DFT results

A (101)-cut slab of Ca3 La4 (≈11-Å-thick layer, film plane {771} in the underlying cubic frame, outermost Ca exchanged for Ba) was studied in r²SCAN, where its electron work function equals 2.59 eV.
ordered Cd<sub>0.2</sub>Mg<sub>0.2</sub>Zn<sub>0.6</sub>O (space group No. 1) was studied in GGA-PBEsol, where its strong-absorption edge at α = 10 × 10⁴ cm⁻¹ equals 2.454 eV, its R at 589 nm equals 14.10 %, its refractive index at 589 nm equals 2.113, its k (589 nm) equals 0.386, its refractive index at 193 nm equals 2.017 and its k (193 nm) equals 0.596.
The (010) surface of NaNiO2 (space group P21/c) (13.5 Å film) was studied in HSE, where its surface formation energy equals 1.11 J/m^2.
a (101)-oriented La3 Sr1 Zn2 surface (space group No. 123) (10.9 Å slab) was studied in GGA-PBEsol, where its density of states N(E) averaged over approximately E<sub>F</sub> ± 0.2 eV equals 1.390 states/eV per atom.
a (100)-oriented As2 Ba1 Ni1 Ti1 surface (space group No. 119) (8.0 Å slab) was studied in GGA-PBEsol, where its net spin moment equals 0.07 Bohr magnetons per atom.
Within r²SCAN, the neutral Zn self-interstitial (Zn<sub>i</sub>) in ordered Cd<sub>0.625</sub>Zn<sub>0.375</sub>Se (space group No. 8) (cell size N<sub>atoms</sub> = 32) is found to have a displacement d<sub>max</sub> of the most displaced host atom of 0.208 angstrom.
Within r2SCAN+D3(BJ)-ATM, Mo3 Nb1 (space group No. 225) is found to have an enthalpy of formation of -0.09 eV/atom.
Te-site As (As<sub>Te</sub>) (site 4 of 4) in Cd5 Hg1 S2 Te4 (space group No. 156) (on 1 of 12 sublattice sites) was studied in HSE (remark: doubtful: a missing or small moment may come from starting with too little spin, or none), where its total magnetization of the cell equals 0.000 μ_B and its maximum local spin moment equals 0.000 μ_B.
Bi1 Cs4 Na4 Sb3 Tl4 (space group No. 160) was studied in PET-MAD-S 1.6 (machine-learned potential), where its Debye temperature from elastic wave velocities equals 113.4 K.
Within DFT-LDA, Mg2Hg2Te3Se (space group Pm) (remark: doubtful: it includes the strain energy of another functional's geometry) is found to have an enthalpy of formation of -0.55 eV/atom.
Within HSE, a (010)-oriented orthorhombic GdF<sub>3</sub> surface (3.5 Å slab) is found to have a net spin moment of 1.75 Bohr magnetons per atom.
Ag1 Pt2 Sc4 Zn1 (space group No. 166) was studied in GGA-PBEsol, where its elastic modulus C<sub>33</sub> equals 189.2 GPa, its elastic modulus C<sub>44</sub> equals 36.09 GPa, its Poisson's ratio (Voigt–Reuss–Hill average) equals 0.348, its polycrystalline longitudinal elastic wave velocity v<sub>l</sub> equals 4.491 km/s, its speed of sound (shear waves, polycrystal) equals 2.169 km/s and its Debye temperature from elastic wave velocities equals 277.8 K.
Within HSE, a neutral Mg monovacancy (V<sub>Mg</sub>) in Ba1 Mg2 Mn1 Se4 (space group No. 63) (cell size N<sub>atoms</sub> = 32) (remark: doubtful: the moment doesn't fit the electron count, so bands are partly filled on this k-mesh) is found to have a calculated maximum bandgap in the neighbourhood of the Fermi energy of 2.012 eV, a calculated E<sub>LUMO</sub> − E<sub>HOMO</sub> of 0.000 eV, a total magnetization of the cell of 0.750 μ_B and a maximum local spin moment of 4.364 μ_B.
A neutral Nb vacancy (next to 4 Nb and 4 V) in Nb3V (space group Fm-3m) (32-atom cell) was studied in DFT-LDA, where its density of states N(E) averaged over approximately E<sub>F</sub> ± 0.4 eV equals 1.417 states/eV per atom.
In1 K1 O2 (space group No. 194) was studied in r2SCAN+D4, where its CBM effective mass equals 0.33 m_0.
Within r²SCAN, the (100) surface of Ni2HfGe2 (space group I4/mmm) (3.8 Å film) is found to have an electron work function of 4.49 eV.